Calculated properties

PBEsol+DMFT predicts that Zr2CrWTa4C8 [P-1, #2] (+3% (001) biaxial strain) has a largest long-lived d-shell local moment in the paramagnetic state of 2.041 μB and a maximum short-time (τ = 0) d-shell moment of 2.646 μB.
PBEsol+DMFT gives ordered W0.25Mo0.75S1.75Te0.25 [P3m1, #156] a largest long-lived d-shell local moment in the paramagnetic state of 0.000 μB and a maximum short-time (τ = 0) d-shell moment of 1.750 μB.